compound	space group	system	method	calculated min. direct gap [eV]
LiBGeO4	#82	(110) in-plane biaxial strain of +0.5%	GW (G₀W₀@PBE)	7.777
ZnAl2O4 spinel	Fd-3m	+2.4% biaxial strain in the (111) plane	r²SCANh	5.185